Calculated properties

With r2SCAN-D4//ωB97X-D3(BJ), we obtain for the gas-phase ion-pair formation e⁻ + SiF3(OPh) → SiF3⁻ + OPh⁺ + e⁻ (remark: not checked against measurements) a thermodynamic energy threshold E_thr at 0 K of 10.87 eV. Calculations on the gas-phase dissociative electron attachment e⁻ + HfCl(NMe2)2 → HfCl(NMe2)⁻ + NMe2 with PBE0-D3(BJ)//ωB97X-D3(BJ) (remark: not checked against measurements) yield a thermodynamic energy threshold E_thr at 0 K of 3.30 eV. With r2SCAN-D4//ωB97X-D3(BJ), we obtain for the gas-phase dissociative ionization e⁻ + CaO → Ca + O⁺ + 2 e⁻ (remark: not checked against measurements) a thermodynamic energy threshold E_thr at 0 K of 18.41 eV. With PBE0-D3(BJ)//ωB97X-D3(BJ), we obtain for the gas-phase dissociative electron attachment e⁻ + C5Me5 → C10H14⁻ (SMILES C=C1C(C)=C(C)C(C)=C1C) + H (parent molecule: pentamethylcyclopentadienyl radical) (remark: not checked against measurements) a thermodynamic energy threshold E_thr at 0 K of 1.98 eV. Calculations on the dissociation of an isolated GeHI₃ molecule into GeI₃ and H⁻ upon capture of a free electron with ωB97M-V//ωB97X-D3(BJ) (remark: not checked against measurements) yield a thermodynamic energy threshold E_thr at 0 K of 2.19 eV. Calculations on dissociative ionization of gaseous B₂Br₄ into BBr₂BBr + Br⁺ + 2 e⁻ by electron impact (parent molecule: diboron tetrabromide) with PBE0-D3(BJ)//ωB97X-D3(BJ) (remark: not checked against measurements) yield a thermodynamic energy threshold E_thr at 0 K of 15.60 eV. Calculations on dissociative electron capture by Co(CO)(NO)(PF₃) in the gas phase giving Co(CO)(PF₃) + NO⁻ with B2GP-PLYP-D3(BJ)//ωB97X-D3(BJ) (remark: not checked against measurements; the double hybrid and the other functionals disagree) yield a thermodynamic energy threshold E_thr at 0 K of 0.67 eV. Calculations on dissociative ionization of gaseous WO₂Br into WO₂ + Br⁺ + 2 e⁻ by electron impact with CCSD(T)//ωB97X-D3(BJ) (remark: not checked against measurements; some of this molecule's thresholds have a large triples correction) yield a thermodynamic energy threshold E_thr at 0 K of 15.79 eV. With B2GP-PLYP-D3(BJ)//ωB97X-D3(BJ), we obtain for gas-phase negative ion formation via e⁻ + FeH(CO) → Fe(CO)⁻ + H (remark: not checked against measurements; spin-contaminated) a thermodynamic energy threshold E_thr at 0 K of 2.42 eV. Calculations on gas-phase negative ion formation via e⁻ + CFBrI₂ → CFBrI⁻ + I with r2SCAN-D4//ωB97X-D3(BJ) (remark: not checked against measurements) yield a thermodynamic energy threshold E_thr at 0 K of -0.73 eV. Calculations on the gas-phase dissociative ionization e⁻ + GaCl2(NMe3) → GaCl2⁺ + NMe3 + 2 e⁻ with r2SCAN-D4//ωB97X-D3(BJ) (remark: not checked against measurements) yield a thermodynamic energy threshold E_thr at 0 K of 9.51 eV. With ωB97M-V//ωB97X-D3(BJ), we obtain for the gas-phase dissociative ionization e⁻ + Al(SiMe3)Cl2 → Al(SiMe3)Cl⁺ (rearranged) + Cl + 2 e⁻ (remark: not checked against measurements) a thermodynamic energy threshold E_thr at 0 K of 10.70 eV. Calculations on the gas-phase dissociative electron attachment e⁻ + PH2(CF3) → PH(CF3) + H⁻ with r2SCAN-D4//ωB97X-D3(BJ) (remark: not checked against measurements) yield a thermodynamic energy threshold E_thr at 0 K of 2.68 eV. Calculations on the gas-phase dissociative ionization e⁻ + IrF5 → IrF4 + F⁺ + 2 e⁻ with r2SCAN-D4//ωB97X-D3(BJ) (remark: not checked against measurements; includes a large, rough spin-orbit shift) yield a thermodynamic energy threshold E_thr at 0 K of 19.71 eV. With r2SCAN-D4//ωB97X-D3(BJ), we obtain for dissociative ionization of gaseous IrCl(PF₃)₂ into Ir(PF₃)₂ + Cl⁺ + 2 e⁻ by electron impact (remark: not checked against measurements) a thermodynamic energy threshold E_thr at 0 K of 17.61 eV. With B2GP-PLYP-D3(BJ)//ωB97X-D3(BJ), we obtain for the gas-phase ion-pair formation e⁻ + Zr(MeCp)2Me(OMe) → Zr(MeCp)2(OMe)⁺ + CH3⁻ + e⁻ (remark: not checked against measurements) a thermodynamic energy threshold E_thr at 0 K of 7.93 eV.